Computed values

Task: estimate the DFT (r2SCAN) result for TaW4Cr in P4/mmm.
Answer: optical absorption per unit volume of a small spherical particle in water between 400 and 700 nm 11 μm²/μm³ and optical absorption per unit volume of a small spherical particle in water between 700 and 1350 nm 4.0 μm²/μm³

Task: estimate the DFT (r2SCAN) result for ScTiRhIr in F-43m.
Answer: optical absorption per unit volume of a small spherical particle in water between 400 and 700 nm 14 μm²/μm³ and optical absorption per unit volume of a small spherical particle in water between 700 and 1350 nm 6.4 μm²/μm³

Task: estimate the DFT (r2SCAN) result for CoNb2Si2 in Immm.
Answer: optical absorption per unit volume of a small spherical particle in water between 400 and 700 nm 13 μm²/μm³ and optical absorption per unit volume of a small spherical particle in water between 700 and 1350 nm 4.7 μm²/μm³

Task: estimate the DFT (r2SCAN) result for RuY2Zn in P4/mmm.
Answer: optical absorption per unit volume of a small spherical particle in water between 400 and 700 nm 19 μm²/μm³ and optical absorption per unit volume of a small spherical particle in water between 700 and 1350 nm 6.7 μm²/μm³

Task: estimate the DFT (r2SCAN) result for MgZrPdAu in F-43m.
Answer: optical absorption per unit volume of a small spherical particle in water between 400 and 700 nm 24 μm²/μm³ and optical absorption per unit volume of a small spherical particle in water between 700 and 1350 nm 8.0 μm²/μm³

Task: estimate the DFT (r2SCAN) result for Co2Fe4GeSi in P-4m2.
Answer: optical absorption per unit volume of a small spherical particle in water between 400 and 700 nm 14 μm²/μm³ and optical absorption per unit volume of a small spherical particle in water between 700 and 1350 nm 5.6 μm²/μm³

Task: estimate the DFT (r2SCAN) result for Ba4Pd3 in R-3m.
Answer: optical absorption per unit volume of a small spherical particle in water between 400 and 700 nm 22 μm²/μm³ and optical absorption per unit volume of a small spherical particle in water between 700 and 1350 nm 7.6 μm²/μm³

Task: estimate the DFT (r2SCAN) result for Sn6SrY in P4/mmm.
Answer: optical absorption per unit volume of a small spherical particle in water between 400 and 700 nm 11 μm²/μm³ and optical absorption per unit volume of a small spherical particle in water between 700 and 1350 nm 2.2 μm²/μm³

Q: What does DFT (r2SCAN) give for AgCu5Sc6 in Cmmm?
A: The optical absorption per unit volume of a small spherical particle in water between 400 and 700 nm is 27 μm²/μm³ and the optical absorption per unit volume of a small spherical particle in water between 700 and 1350 nm is 9.3 μm²/μm³.

Task: estimate the DFT (r2SCAN) result for Au2InSn3 in Ibam.
Answer: optical absorption per unit volume of a small spherical particle in water between 400 and 700 nm 13 μm²/μm³ and optical absorption per unit volume of a small spherical particle in water between 700 and 1350 nm 2.4 μm²/μm³

Task: estimate the DFT (r2SCAN) result for AuSnSrZn2 in Imm2.
Answer: optical absorption per unit volume of a small spherical particle in water between 400 and 700 nm 19 μm²/μm³ and optical absorption per unit volume of a small spherical particle in water between 700 and 1350 nm 5.8 μm²/μm³

Task: estimate the DFT (r2SCAN) result for Cu4Pd3Pt2 in C2/m.
Answer: optical absorption per unit volume of a small spherical particle in water between 400 and 700 nm 17 μm²/μm³ and optical absorption per unit volume of a small spherical particle in water between 700 and 1350 nm 3.8 μm²/μm³